Calculated properties

Formula; Symmetry; System; experiment; Method; Remark; Result
Rh at an Zr site in a-Ru50Zr50; -; mean over sites; -; r²SCAN; a learned potential made the glass; "Bader charge on the Rh atom -0.83 e; V_Bader(Rh) 19.2 Å3; Rh magmom 0.0 μ_B; nearest-neighbor distance of Rh 2.65 Å"
gaseous ZnMe(SMe); -; name: (methanethiolato)(methyl)zinc; -; ωB97M-V//ωB97X-D3(BJ); not checked against measurements; "vertical ionisation energy (VIE) 8.70 eV; IP_ad 8.54 eV"
Pb2ZrTiO6; R3m; Zn on Pb's site, on the 3a site with 9 O neighbours at a mean 2.77 Å; -; DD-RSH-CAM; "the carriers may be the host's own; a charge may not be stable"; "(0/2-) level relative to the valence band maximum 3.68 eV; (0/2-) level's depth below the conduction band minimum 0.71 eV"
4H-silicon carbide; -; Cr replacing C, 4H polytype, quasi-cubic (k) C site, charge +1, 3 unpaired electrons, Cr relaxed off the site, like an interstitial beside a vacancy, no free-carrier scattering, 1e20 defects/cm³, averaged over directions; -; r2SCAN + T-matrix and Boltzmann transport; "this method missed its lab check on dopants that give free carriers; the defect's scattering is probably a little low; leaves out scattering by the defect's spin or reorientation"; "phonon heat conductivity at a temperature of 200 K 257 W/(m K); phonon heat conductivity at a temperature of 400 K 113 W/(m K); phonon heat conductivity at a temperature of 600 K 78.4 W/(m K)"
hydroxylated MgO(111), with 13.1 bridging OH per nm²; -; "O atom (in HMgO; bonded to H and Mg) of the adsorbed product of the step O-Mg(C5H5)* + H2O → O-Mg(OH)* + CpH (earlier: MgCp2 binds at O-H and loses Cp as CpH), coverage 1.09 per nm²"; -; r2SCAN ΔSCF on r2SCAN+rVV10 geometries; "not checked against measurements; the product may have lower forms"; "ΔE_B(O 1s) relative to O bound to 2 H in H2O(g) -6.29 eV; initial-state part of BE(O 1s) − BE(1s of O bonded to 2 H in H2O gas) -4.00 eV; electronic relaxation part of the oxygen 1s XPS shift, referenced to O attached to 2 H in H2O vapour -2.29 eV"
amorphous InGaZnO4 with a low mass density of 4.75 g cm⁻³; -; "In atom (neighbours O at 2.04, 2.10, 2.14, 2.16 and 2.20 Å; nearest metal In at 3.15 Å; 4.57 Å from the defect) at an O vacancy holding two H (charge +1; as H2; the missing O was bonded to 2 In, 1 Ga and 1 Zn; nearest metals Zn at 2.2 Å, Ga at 2.3 Å, In at 2.6 Å, In at 2.6 Å and Ga at 3.2 Å)"; -; LAK on r2SCAN geometries; "not checked against measurements; a learned potential made the glass; the isotropic part lacks core polarization; this form is never the stable one in HSE06"; "a_iso(¹¹⁵In) 32.4 MHz; smallest-magnitude principal value of the ¹¹⁵In hyperfine tensor 30.9 MHz; second-strongest principal hyperfine coupling to the indium-115 nucleus 31.0 MHz; strongest principal hyperfine coupling to the indium-115 nucleus 35.3 MHz"
decomposition step of surface-bound cyclic CCCH2CH2CCCH2CH to cyclic CCCH2CH2CCCHCH plus adsorbed H on Ru(0001); -; -; -; RPBE//rev-vdW-DF2; not checked against measurements; energy change of the surface reaction, each species adsorbed on its own -0.24 eV
gas-phase protolysis RuCp2 + CH3OH → Ru(CH3O)Cp + CpH; -; -; -; r2SCAN-D4//ωB97X-D3(BJ); "the same calculation in ωB97M-V missed its lab check on activation energies; the saddle lies below the separated products"; activation enthalpy at 298 K relative to the separated reactants on the singlet surface 159.5 kJ/mol
single gas-phase pair of neutral Cu and In atoms; -; lowest electronic state found, head-on collision, by centre-of-mass energy; -; scalar-relativistic Hartree-Fock; not checked against measurements; "distance of closest approach at 1 eV 2.124 Å; distance of closest approach at 3 eV 1.910 Å; distance of closest approach at 10 eV 1.630 Å; distance of closest approach at 30 eV 1.376 Å; distance of closest approach at 100 eV 1.108 Å; distance of closest approach at 300 eV 0.863 Å"
gaseous SiMe2(SMe); -; name: (methanethiolato)dimethylsilicon; -; binary-encounter-Bethe (BEB) theory on Hartree-Fock orbitals with an ωB97M-V threshold; not checked against measurements; "electron-impact total ionization cross section (TICS) at 50 eV 15.6 Å²; electron-impact total ionization cross section (TICS) at 70 eV 16.0 Å²; electron-impact total ionization cross section (TICS) at 100 eV 15.2 Å²; electron-impact total ionization cross section (TICS) at 200 eV 11.6 Å²; electron-impact total ionization cross section (TICS) at 500 eV 6.58 Å²; electron-impact total ionization cross section (TICS) at 1000 eV 3.93 Å²"
diamond (carbon); -; substitutional N, in its lowest form at each charge; -; HSE06; -; "lowest principal elastic dipole moment at charge 0 (positive sign: defect expands the lattice) -3.5 eV; median of the three elastic dipole tensor eigenvalues for the defect with charge 0 (positive when the crystal tends to expand) -3.5 eV; elastic dipole tensor, max. principal value (q = 0, > 0 for expansion) 20.2 eV"
bare (010) face of beta-Ga2O3; -; "C atom (in C5HF6O2; bonded to 3 F and C; C-F 1.31 to 1.42 Å, C-C 1.57 Å) of reacted hexafluoroacetylacetone (enol) (split into C5HF6O2 (on Ga and O) and H (on O)), coverage 0.73 per nm²"; -; r2SCAN ΔSCF on r2SCAN+rVV10 geometries; "not checked against measurements; the surface is metastable, as it has a lower form; other products may be lower"; initial-state part of the C 1s shift (relative to C bonded to 3 F and C in gaseous Hhfac, 1.34, 1.34, 1.34 and 1.52 Å from its heavy neighbours) 0.34 eV
clean Mo(110); -; "reaction Ru(tmm)(CO)3 → Ru(tmm)(CO)2* + CO* (Ru(tmm)(CO)3 = tricarbonyl(trimethylenemethane)ruthenium) at a full inhibitor layer of acetic acid (bound by AcOH → C2H3O* + O* + ½ H2; 3.9 per nm²), 1.54 nm² cell, gas at 10 Pa"; -; transition-state theory on rev-vdW-DF2//r2SCAN+rVV10; "not checked against measurements; from a constrained structure, not a true saddle; with estimated vibrations"; lg(k/s⁻¹) for the reaction starting from the adsorbed state, 250 °C 1.7
amorphous In-Ga-Zn-O (In:Ga:Zn = 3:1:2); -; "O atom (bonded to 4 In; 2.60 Å from the defect) at an O vacancy holding two H (charge +2; as one H on metal and a hydroxyl; the missing O was bonded to 4 In; nearest metals In at 2.0 Å, In at 2.2 Å, In at 2.3 Å, In at 2.5 Å and Ga at 3.5 Å)"; -; r²SCAN; "such values missed their lab check; a learned potential made the glass; includes a lasting rearrangement of the glass"; "nuclear quadrupole coupling constant C_Q of ¹⁷O -2.38 MHz; EFG asymmetry parameter η 0.41"
the reaction Ni(tmeda)* → Ni(CH3N(CH3)CH2CHN(CH3)CH3)* + H* on Ni-terminated δ-Ni2Si(100) (axes b < a < c); -; tmeda: tetramethylethylenediamine; -; harmonic transition-state theory on rev-vdW-DF2; "this method missed its lab check on barriers; the barrier may be too low, as DFT didn't follow the whole path"; "log10(k_f/s⁻¹) at 200 °C 3.1; log10(k_f/s⁻¹) at 300 °C 4.8; log10(k_f/s⁻¹) at 400 °C 6.1; 300 °C reverse rate constant per site at unit coverages, log10(k/s⁻¹) 6.1"
gas-phase Mo(CO)4(PH3)⁺ production via e⁻ + Mo(CO)5(PH3) → Mo(CO)4(PH3)⁺ + CO + 2e⁻; -; -; -; B2GP-PLYP-D3(BJ)//ωB97X-D3(BJ); not checked against measurements; thermodynamic energy threshold E_thr at 0 K 9.64 eV
tetragonal Nb4N3; I4/mmm; Cu at an interstitial site; -; PBEsol on r2SCAN geometries; not checked against measurements; solution energy of Cu relative to bulk Cu 2.74 eV
aqueous cleavage of the In-O bond of [In(OH)3-OSi(OH)3]⁻ (a cluster model of a silicate of In) by HF with H3O⁺; -; 3 further explicit waters, etchant at 1 mol/L, its parts already together, a path on which the metal first binds the new group; -; ωB97M-V/C-PCM//B3LYP-D4; "this method missed its lab check; the change with temperature is unreliable; the metal has fewer neighbors than in many solids, so may react far more easily than its film; the metal may hold too few waters; ωB97M-V's barriers on metals are below measured ones; forms with a further bridge, which can be much lower, were left out"; per-bond log10 TST rate (rate in s⁻¹) for 1 M preassociated etchant at T = 80 °C 6.7
gaseous HfCpCl; -; name: chloro(cyclopentadienyl)hafnium; -; CCSD(T)//ωB97X-D3(BJ); "not checked against measurements; a ground state's spin is unsure"; "vertical ionisation energy (VIE) 6.73 eV; IP_ad 6.56 eV; E(neutral) − E(anion) with both at the neutral equilibrium geometry 0.75 eV; adiabatic EA 0.80 eV"
the reaction IrF6* → IrF5* + F* on Al/Ir-terminated IrAl(110); -; -; -; harmonic transition-state theory on RPBE//rev-vdW-DF2; "the surface itself rearranges; it probably has a faster way to split"; "log10(k_f/s⁻¹) at 200 °C 12.8; log10(k_f/s⁻¹) at 300 °C 12.8; log10(k_f/s⁻¹) at 400 °C 12.8; 300 °C reverse rate constant per site at unit coverages, log10(k/s⁻¹) -8.3; log10 of the reactive sticking coefficient at 300 °C 0.0"
transition state of the gas-phase ligand exchange Cu(iPr-amd) + BH3 → CuH + BH2N(C(CH3)(NCH(CH3)2))(CH(CH3)2); -; "singlet path, step 2 of 2; iPr-amd: N,N'-diisopropylacetamidinate"; -; ωB97X-D3(BJ); -; "magnitude of ν_imag 360 cm⁻¹; length of the additional Cu-B bond between the two reactants 2.15 Å; Mayer bond order of the additional Cu–B bond between the two reactants 0.46; Hirshfeld group charge Q of the atoms originating from the first reactant 0.35 e"
bulk ScF3; Pm-3m; etch reaction ScF3(s) + 2 H(Me2amd)(g) → ScF(Me2amd)2(g) + 2 HF(g) (Me2amd = N,N'-dimethylacetamidinate); -; HSE06-D3(BJ)//r2SCAN+rVV10; only r2SCAN+rVV10 has a lab check's verdict; overall ΔE per removed atom 3.97 eV
[Ni(C3H4N2)(OH)(H2O)4]⁺(aq); -; "octahedral, triplet, ligand bound by 1 ring N, protonated at ring N; ligand, in any protonation state: pyrazole"; -; B3LYP-D4/C-PCM with 12 explicit outer waters; -; "average Ni–N(ring) bond length 2.079 Å; average nickel–hydroxide bond distance 2.043 Å; d_avg(Ni–OH₂) 2.144 Å; number of hydrogen bonds donated to outer-sphere water molecules 10; count of accepted hydrogen bonds from outer-sphere water 5"
the gas-phase dissociation SiH(NMe2)2 → Si(NMe2)2 + H; -; -; -; r2SCAN-D4//ωB97X-D3(BJ); not checked against measurements; bond dissociation energy at 0 K 2.05 eV
amorphous In-Ga-Zn-O (In:Ga:Zn = 1:4:1); -; "O atom (neighbours Ga at 1.82 Å (which has 4 O), Ga at 1.94 Å (5 O), Ga at 1.95 Å (4 O); 4.22 Å from the defect) at an O vacancy holding one H (charge 0; as H on metal; the missing O was bonded to 1 In and 3 Ga; nearest metals Ga at 1.8 Å, Ga at 2.0 Å, Ga at 2.4 Å, In at 2.5 Å and Ga at 3.3 Å)"; -; r²SCAN; "not checked against measurements; a learned potential made the glass; this form is never the stable one in HSE06"; "oxygen-17 isotropic hyperfine coupling (HFC) -80.0 MHz; oxygen-17 principal hyperfine parameter A of smallest magnitude -67.0 MHz; intermediate-magnitude principal value of the ¹⁷O hyperfine tensor -68.0 MHz; principal ¹⁷O HFCC (largest in magnitude) -104 MHz"
L21 Zn2AuAg; -; -; -; PBEsol + Boltzmann transport; the same calculation in r2SCAN missed its lab check; "electron-phonon resistivity ρ_e-ph at T = 295 K 6.35 μΩ·cm; electron-phonon resistivity ρ_e-ph at T = 373 K 8.07 μΩ·cm; electron-phonon resistivity ρ_e-ph at T = 673 K 14.6 μΩ·cm"
oxygen vacancy in amorphous In–Ga–Zn–O (In:Ga:Zn = 1:1:2); -; 162-atom sample no. 2; -; r2SCAN + transition-state theory; "a learned potential made the glass; not checked against measurements"; "log10 D (cm²/s) at 100 °C, E_F at the CBM, with trapping in charge state 0 -19.0; log10 D (cm²/s) at 200 °C, E_F at the CBM, with trapping in charge state 0 -15.2; log10 D (cm²/s) at 300 °C, E_F at the CBM, with trapping in charge state 0 -12.7; log10 D (cm²/s) at 400 °C, E_F at the CBM, with trapping in charge state 0 -11.1"
single gas-phase pair of neutral Cr and Ga atoms; -; lowest electronic state found; -; scalar-relativistic r2SCAN; -; "highest occupied orbital eigenvalue ε_H at 2 Å -3.55 eV; highest occupied orbital eigenvalue ε_H at 2.2 Å -3.36 eV; highest occupied orbital eigenvalue ε_H at 2.4 Å -3.62 eV"
cubic PbY3C; Pm-3m; r2SCAN structure; -; r2SCAN + Boltzmann transport with a constant relaxation time; this method missed its lab check on Hall coefficients for a constant mean free path; ordinary low-field Hall coefficient R_H at 295 K (negative for electrons) -9.14 ×10⁻¹⁰ m³/C
diamond cubic silicon; Fd-3m; Mn at an interstitial site, in its lowest form at each charge; Si (Fd-3m): defect level above the valence band 0.75 eV (for Mn, donor (0/+), interstitial); DD-r2SCAN; -; "(+/0) level relative to the valence band maximum 0.79 eV; pressure coefficient of the (+1/0) transition level relative to the valence band maximum -23 meV/GPa; pressure derivative of the (+1/0) level depth below the conduction-band minimum 6 meV/GPa"
a-HfO2 slab with 6.7 surface OH per nm²; -; pyridine adsorbed, 1.19 nm² cell; -; transition-state theory on r2SCAN+rVV10; "not checked against measurements; one patch of a glass that a learned potential made"; "Arrhenius activation energy E_a,des for desorption of the intact molecule, T = 250 °C 1.24 eV; log10 of the pre-exponential for desorption of the adsorbed molecule without reaction, in s⁻¹, at 250 °C 17.0; log10 of the first-order rate constant for molecular desorption in s⁻¹ at 150 °C 2.2; log10 of the first-order rate constant for molecular desorption in s⁻¹ at 250 °C 5.1; log10 of the first-order rate constant for molecular desorption in s⁻¹ at 350 °C 7.0; log10 of the first-order rate constant for molecular desorption in s⁻¹ at 450 °C 8.3"
second transition state in the aqueous cleavage of the Si-O bond of Si(OH)3-OSiF3 (a cluster model of SiO2) by acid hydrolysis with H3O⁺; -; "3 further explicit waters, etchant at 1 mol/L, associative path; at this point: Si-O breaks and H transfer"; -; B3LYP-D4/C-PCM; -; "silicon–oxygen separation along the bond to the leaving group 1.982 Å; magnitude of the imaginary frequency ν‡ 278 cm⁻¹"